DFT results

NbMoS2Se2 (Pm) was studied in optB86b-vdW (remark: doubtful: it includes the strain energy of another functional's geometry), where its formation enthalpy equals -0.9 eV atom⁻¹. Within GLLB-SC, orthorhombic Bi2MoO6 (Cmce, orthorhombic) (remark: doubtful) is found to have an average electron effective mass of 0.41 m₀.